{"compound": "Fr2Te5", "space_group": "C2/m, monoclinic", "method": "r2SCAN+rVV10", "electron effective mass m* [m₀]": 0.33}
{"compound": "RbK2LiPb4", "space_group": "Cmcm", "method": "r²SCAN", "Rb 4p PDOS per atom integrated over occupied states": 6.0, "barycentre of the filled part of the Rb 4p band referenced to the valence band edge Ev [eV]": -12.98, "K 3p PDOS per atom integrated over occupied states": 6.0, "barycentre of the filled part of the K 3p band referenced to the valence band edge Ev [eV]": -15.74, "Pb 6s PDOS per atom integrated over occupied states": 1.7, "barycentre of the filled part of the Pb 6s band referenced to the valence band edge Ev [eV]": -8.24}
{"compound": "C6H6FN", "space_group": "Pca21, orthorhombic", "method": "r2SCAN+rVV10 shifted to the HSE06 gap", "refractive index n along [100] at λ = 589 nm": 1.89, "refractive index along the b axis at 589 nm": 1.88, "refractive index nc at 589 nm": 1.79}
{"compound": "Ti3Cu4Si2", "space_group": "P-62m, hexagonal", "method": "r²SCAN", "absorption cross section per particle volume (C_abs/V) for a small sphere immersed in water, 400 to 700 nm [μm²/μm³]": 15, "absorption cross section per particle volume (C_abs/V) for a small sphere immersed in water, 700 to 1350 nm [μm²/μm³]": 4.0}
{"compound": "Ba2AgAu", "space_group": "Amm2, orthorhombic", "method": "r²SCAN", "bare conduction-electron plasma energy Ep [eV]": 3.79, "lowest bare plasma energy over all polarisations [eV]": 3.06, "ħω of the lowest plasmon [eV]": 7.27, "plasmonic quality factor −ε1/ε2 at 633 nm": 0.46, "solar absorptance αs (opaque) [%]": 45, "visible transmittance T_vis at a film thickness of 10 nm [%]": 49}
{"compound": "Ta2Mn3Ge", "space_group": "P63/mmc, hexagonal", "method": "r²SCAN", "ρλ along the worst axis [×10⁻¹⁶ Ω m²]": 19.9}
{"compound": "La2NiPd", "space_group": "P21/m, monoclinic", "method": "r²SCAN", "interband contribution to ε2 at 3 eV": 12, "interband contribution to ε2 at 5 eV": 6.8}
{"compound": "KTlCu2Cl4", "space_group": "I222", "method": "r2SCAN+rVV10", "hole effective mass along [100] [m₀]": 1.4, "b-axis hole effective mass [m₀]": 1.5, "effective mass of holes in the c direction [m₀]": 2.4}
{"compound": "MnFe3Ga2", "space_group": "C2/c", "method": "r²SCAN", "μ_0M_s [T]": 1.54, "degree of spin polarisation at the Fermi energy [%]": -11}
{"compound": "Ti3SeCl7", "space_group": "P3", "method": "r2SCAN+U+rVV10", "effective hole mass parallel to the ab plane [m₀]": 5.0, "effective mass of holes in the c direction [m₀]": 31}
{"compound": "W2CrAl", "space_group": "Immm, orthorhombic", "method": "r²SCAN", "average interband ε₂ between 800 and 2500 nm": 31}
{"compound": "SrHf4S8", "space_group": "C2/m", "method": "r2SCAN+rVV10", "bare conduction-electron plasma energy Ep [eV]": 2.98, "lowest bare plasma energy over all polarisations [eV]": 0.17, "ħω of the lowest plasmon [eV]": 1.48, "transparency window width above the plasmon energy [eV]": 1.13, "solar absorptance αs (opaque) [%]": 67, "visible transmittance T_vis at a film thickness of 10 nm [%]": 90}
{"compound": "Y4IrGa3", "space_group": "Pmm2, orthorhombic", "method": "r²SCAN", "Y 4d PDOS per atom integrated over occupied states": 1.9, "centre of gravity of the occupied Y 4d states with respect to the Fermi energy [eV]": -1.85, "Ir 5d PDOS per atom integrated over occupied states": 8.1, "centre of gravity of the occupied Ir 5d states with respect to the Fermi energy [eV]": -2.59, "Ga 4s PDOS per atom integrated over occupied states": 1.1, "centre of gravity of the occupied Ga 4s states with respect to the Fermi energy [eV]": -6.44}
{"compound": "Tl3Ca2HgF9", "space_group": "P-3m1, trigonal", "method": "r²SCAN", "electron density-of-states effective mass [m₀]": 2.1, "effective density of states in the conduction band at 300 K [per cm³]": 7.7e+19, "ΔE to next CB [eV]": 1.11, "valence-band hole effective mass [m₀]": 14, "density-of-states mass md* for holes [m₀]": 22, "hole effective density of states (Nv) at 300 K [per cm³]": 2.7e+21}
{"compound": "HfIrGe", "space_group": "P-62m, hexagonal", "method": "r²SCAN", "Hf 5d PDOS per atom integrated over occupied states": 2.9, "centre of gravity of the occupied Hf 5d states with respect to the Fermi energy [eV]": -3.36, "Ir 5d PDOS per atom integrated over occupied states": 8.0, "centre of gravity of the occupied Ir 5d states with respect to the Fermi energy [eV]": -3.58, "Ge 4s PDOS per atom integrated over occupied states": 1.3, "centre of gravity of the occupied Ge 4s states with respect to the Fermi energy [eV]": -9.83}
{"compound": "BaSrBiSbO6", "space_group": "F-43m, cubic", "method": "r²SCAN", "calculated band gap [eV]": 2.2}